Computed values

Crystal; Space group; Case; Method; Remark; Formation energy in the +1 charge state with the Fermi level at the valence band maximum [eV]; Formation energy in the 0 charge state with the Fermi level at the valence band maximum [eV]
Ti4Ag2O9; C2/m; Nb_Ti center, site 4i at 0.39 0 0.14, in equilibrium with the phases into which the crystal would decompose; r2SCAN with HSE06 band edges; further charges may be stable; -0.89; 1.86